Q: What does r2SCAN give for Pt2Si (I4/mmm) (in shear on (011) along [100], other stresses relaxed) (remark: this method missed its lab check; the crystal gives way abruptly)?
A: The theoretical shear strength at the first true-stress peak is 8.91 GPa.

Task: estimate the r2SCAN+rVV10 result for Sb2Te3 (R-3m) (tetradymite structure, (0001) shear plane, [2-1-10] shear direction, other stress components relaxed) (remark: this method missed its lab check).
Answer: theoretical shear strength at the first true-stress peak 0.57 GPa and ideal-strength-to-shear-modulus ratio 0.035

Task: estimate the RPBE result for NbSi2 (P6222) (C40 structure, in shear on (11-20) along [0001], other stresses relaxed) (remark: the same calculation in r2SCAN missed its lab check; in r2SCAN an instability sets in before the peak).
Answer: theoretical shear strength at the first true-stress peak 21.0 GPa

Q: What does r2SCAN give for Al3Sc (Pm-3m) (L12 structure, under a constant hydrostatic tension of 2 GPa, in shear on (111) along [11-2], other stresses relaxed, stress and strain counted from the hydrostatic state) (remark: not checked against measurements)?
A: The theoretical shear strength at the first true-stress peak is 6.76 GPa and the shear strain (engineering) at peak stress is 21 %.